First-principles data

Bi substituting for Al in AlSb (space group F-43m) (1 in 27) was studied in PBEsol+D3(BJ) (remark: doubtful: it includes the strain energy of another functional's geometry), where its substitution energy equals 1.39 eV.
Zn substituting for Al (4-fold site) in CaPtAl4 (space group P21/m) (1 in 16) was studied in GGA-PBEsol, where its substitution energy equals 0.55 eV.
Y substituting for Sc in ScCuZnAl (space group F-43m) (1 in 8) was studied in MACE-MPA-0 (machine-learned potential), where its substitution energy equals 0.19 eV.
Within GGA-PBEsol, Cr substituting for Mo in NbMoAlC (space group P63mc) (1 in 8) is found to have a substitution energy of 0.29 eV.
Fe substituting for Cu in Mg5CuO6 (space group C2/m) (1 in 4) was studied in r2SCAN+rVV10, where its substitution energy equals -1.53 eV.
Ir substituting for Fe (site 2 of 4) in Fe13Ge3 (space group Pm-3m) (1 in 26) was studied in GGA-PBEsol, where its substitution energy equals 0.16 eV.
Re substituting for Ru in Ba3Ru2NiO9 (space group P-3m1) (1 in 4) was studied in r2SCAN-L (remark: not the ground state; doubtful: it includes the strain energy of another functional's geometry), where its substitution energy equals -2.21 eV.
As substituting for Se in Ga2SSeTe (space group Cc) (1 in 6) was studied in r²SCAN, where its substitution energy equals 1.76 eV.
Within r2SCAN+rVV10, Au substituting for Ni in CoNi2Ga6 (space group P-3m1) (1 in 8) (remark: doubtful) is found to have a substitution energy of 0.32 eV.
P substituting for S (site 3 of 5) in Zr3Ti2S10 (space group P-1) (1 in 20) was studied in r²SCAN (remark: doubtful: it includes the strain energy of another functional's geometry), where its substitution energy equals 2.84 eV.
Within HSE, Si substituting for Al (12-fold site) in TiPtAl5 (space group P4/mmm) (1 in 20) is found to have a substitution energy of 0.73 eV.
Hg substituting for Zn in Zr3RuZn2 (space group P-3m1) (1 in 12) was studied in r²SCAN, where its substitution energy equals 0.55 eV.